Formula; Case; Functional; Remark; Net Bader charge on the adsorbate [e]; Vacuum level shift on adsorption [eV]
SiH3(NMe2) adsorbed on bare Si(111), with adatoms and rest atoms (2×2); associative (non-dissociative) adsorption at 0.65 nm⁻²; r2SCAN+rVV10; at best metastable, as a reacted form is lower in r2SCAN+rVV10; -0.01; -1.28